First-principles data

At the r²SCAN level, zirconium substituting for niobium (Zr_{Nb}) in NbSiAs in P4/nmm, No. 129 (site fraction 1/8) shows an a-axis lattice constant of 3.513 Å, a lattice parameter c of 7.977 Å, an average distance from the impurity site to the 9 nearest atoms of 2.743 Å and a volume change per atom of 1.373 %.